DFT results

Q: What does r²SCAN give for MnBa₃Sb₂O₆ (space group P-3)?
A: The a-axis lattice constant is 5.868 Å and the c lattice constant is 7.010 Å.

Q: What does DFT-LDA give for a neutral vacant scandium site (Va_Sc) in GaInScN₃ (space group C2/m) (24-atom simulation cell, with respect to the elemental phases) (remark: doubtful: it includes the strain energy of another functional's geometry)?
A: The formation energy is 9.1 eV.

Task: estimate the GGA-PBEsol result for a neutral vacant nitrogen site (Va_N) in dihafnium nitride (space group Pnnm) (supercell of 24 atoms).
Answer: near-Fermi-level density of states (DOS, window half-width ≈ 0.4 eV) 0.532 states/eV per atom

Q: What does r²SCAN give for antimony at the germanium position (Sb_Ge) (9-fold site) in Zr₅Ge₃ (space group Fmmm) (1 out of 12)?
A: The a-axis lattice constant is 10.07 Å, the cell parameter along the b axis is 10.09 Å, the c lattice constant is 12.61 Å, the avg. dopant–NN distance (9 neighbors) is 2.872 Å and the atomic volume change ΔΩ/Ω0 is 1.274 %.

Q: What does PET-OMAD-S (machine-learned potential) give for Zn₄Ag₄TaSc₇ (space group I4/mmm) (dopants on nearby sites)?
A: The pair interaction energy E_int (negative values indicate attraction) is -0.331 eV.

Task: estimate the BEEF-vdW result for a (100) slab of SnPb₃Se₄ (space group I4/mmm) (d_slab = 6.1 Å).
Answer: electron affinity χ 3.2 eV

Task: estimate the GGA-PBEsol result for TmSeO₃Cl (space group Pnma).
Answer: magnetization M 0.3 Bohr magnetons per atom

Q: What does GGA-PBEsol give for Ni substituting for Al (6-fold site) in sillimanite (Al2SiO5) (space group Pnma) (1 in 8)?
A: The total spin magnetic moment of the cell is 1 Bohr magnetons and the maximum atom-resolved spin moment is 0.782 Bohr magnetons.

Task: estimate the r2SCAN+D3(BJ) result for bismuth at the rhenium position (Bi_Re) (next to 4 S and 2 Se) in ReMoS₃Se (space group Pmm2) (1 out of 4).
Answer: a-axis lattice constant 3.343 Å, cell parameter along the b axis 12.31 Å, c lattice constant 5.670 Å, avg. dopant–NN distance (6 neighbors) 2.662 Å and atomic volume change ΔΩ/Ω0 6.402 %

Q: What does GGA-PBEsol give for AlNaPO₄F (space group C2/c)?
A: The theoretical maximum bandgap in the neighbourhood of the Fermi energy is 5.591 eV and the theoretical energy gap between occupied and unoccupied states is 5.591 eV.

Task: estimate the r²SCAN result for HgCd₂Ag₃P₃S₁₂ (space group C2).
Answer: mean interatomic distance between mercury and its 4 nearest neighbouring atoms 2.575 Å and mean interatomic distance between cadmium and its 4 nearest neighbouring atoms 2.552 Å

Task: estimate the r²SCAN result for Ge4RuP4 (space group P1).
Answer: a-axis lattice constant 5.081 Å, cell parameter along the b axis 5.782 Å and c lattice constant 6.340 Å

Q: What does PBEsol+D3 give for the (11-20) surface of GaAlPAs (space group P3m1) (7.8 Å film)?
A: The electron affinity χ is 4.0 eV.

Task: estimate the r²SCAN result for magnesium at the scandium position (Mg_Sc) in Ru₂BiScO₆ (space group R3) (1 out of 4) (remark: doubtful: the average over energy may be far from the value at the Fermi level itself, and can even change the other way).
Answer: near-Fermi-level density of states (DOS, window half-width ≈ 0.4 eV) 0.684 states/eV per atom

Q: What does HSE give for germanium at the oxygen position (Ge_O) (site 2 of 2) in paramelaconite (Cu₄O₃) (dopant: Ge, 8.33%)?
A: The near-Fermi-level density of states (DOS, window half-width ≈ 0.4 eV) is 0.002 states/eV per atom, the total spin magnetic moment of the cell is 6 Bohr magnetons and the maximum atom-resolved spin moment is 0.727 Bohr magnetons.

Q: What does PET-MAD-S 1.6 (machine-learned potential) give for a (100) slab of rubidium calcium chloride (space group P4/mbm) (d_slab = 3.7 Å)?
A: The specific surface energy is 0.3 J/m².

Q: What does GGA-PBEsol give for copper at the nickel position (Cu_Ni) (next to 4 Fe, 4 Ni and 4 Pt) in Ni₅Pt₂Fe₂Mn (space group P4/mmm) (dopant: Cu, 20%)?
A: The near-Fermi-level density of states (DOS, window half-width ≈ 0.4 eV) is 1.156 states/eV per atom, the degree of spin polarisation around EF is -21.83 %, the total spin magnetic moment of the cell is 11.22 Bohr magnetons and the maximum atom-resolved spin moment is 3.139 Bohr magnetons.

Q: What does r²SCAN give for a (010) slab of Hg₂Cd₂STe₃ (space group Cm) (d_slab = 6.7 Å)?
A: The nearest-neighbor distance averaged over all atoms is 2.661 Å, the extent of the slab's atomic coordinates along the surface normal is 5.030 Å and the shortest nearest-neighbor distance is 2.482 Å.

Q: What does r2SCAN+D3(BJ) give for a neutral tellurium self-interstitial (Teᵢ) in Zn₃Hg₂Se₂Te₃ (space group Cm) (30-atom simulation cell, with respect to the elemental phases) (remark: doubtful: it includes the strain energy of another functional's geometry)?
A: The formation energy is 2.0 eV.

Q: What does PBEsol+D3 give for a (010) slab of GaCaLiN₂ (space group P2₁/c) (d_slab = 13.8 Å) (remark: doubtful: it includes the strain energy of another functional's geometry)?
A: The specific surface energy is 1.9 J/m².

Task: estimate the GGA-PBEsol result for a (100) slab of potassium orthovanadate (space group I-42m) (d_slab = 13.9 Å).
Answer: VBM depth below vacuum 4.9 eV

Task: estimate the HSE result for a neutral Se-on-Mo antisite (site 1 of 2) in a sheet of WMo2Se6 (27-atom cell).
Answer: VBM depth below vacuum 5.1 eV

Task: estimate the LDA+U result for a neutral vacant oxygen site (Va_O) in InCu₆O₈Cl (space group Fm-3m) (supercell of 32 atoms).
Answer: near-Fermi-level density of states (DOS, window half-width ≈ 0.4 eV) 0.460 states/eV per atom

Q: What does r²SCAN give for Ga₄Mn₄PdCo₇ (space group Immm) (dopants on nearby sites)?
A: The near-Fermi-level density of states (DOS, window half-width ≈ 0.4 eV) is 0.622 states/eV per atom, the degree of spin polarisation around EF is 9.94 %, the total spin magnetic moment of the cell is 36.85 Bohr magnetons and the maximum atom-resolved spin moment is 3.253 Bohr magnetons.

Task: estimate the GGA-PBEsol result for a (110) slab of YSr₄Te₅ (space group I4/m) (d_slab = 14.5 Å).
Answer: near-Fermi-level density of states (DOS, window half-width ≈ 0.2 eV) 0.306 states/eV per atom

Q: What does GGA-PBEsol give for Al₄Ru₆SiGe (space group C2/m)?
A: The near-Fermi-level density of states (DOS, window half-width ≈ 0.4 eV) is 0.564 states/eV per atom and the alloy formation enthalpy from the Cmmm parent compounds Ru₃Al₂Si and Ru₃Al₂Ge is 2.609 meV/atom.

Q: What does GGA-PBEsol give for a (010) slab of Al₂In₃P₅ (space group Cm) (d_slab = 4.0 Å)?
A: The specific surface energy is 0.7 J/m².

Q: What does HSE give for the (110) surface of Ba2AuP (space group Fm-3m) (13.8 Å film)?
A: The VBM depth below vacuum is 3.1 eV.

Q: What does GGA-PBEsol give for a neutral Ga vacancy (site 2 of 2) in MgIr4NiGa2 (space group P4/mmm) (32-atom cell)?
A: The near-Fermi-level density of states (DOS, window half-width ≈ 0.4 eV) is 0.716 states/eV per atom, the degree of spin polarisation around EF is 0.98 %, the total spin magnetic moment of the cell is 4.37 Bohr magnetons and the maximum atom-resolved spin moment is 0.583 Bohr magnetons.

Task: estimate the LAK result for Pt₂Pd₃Yb (space group Cmmm) (remark: doubtful: it includes the strain energy of another functional's geometry).
Answer: alloy formation enthalpy from the P6/mmm parent compounds YbPt₅ and YbPd₅ -35.50 meV/atom

Task: estimate the GGA-PBEsol result for Na12Np4O15N (space group Cmm2).
Answer: theoretical maximum bandgap in the neighbourhood of the Fermi energy 1.148 eV and theoretical energy gap between occupied and unoccupied states 0.000 eV

Q: What does r2SCAN+D3(BJ) give for Zr₃PTe₁₄ (space group Cm) (middle pair)?
A: The minimum distance between the two phosphorus atoms is 3.787 Å.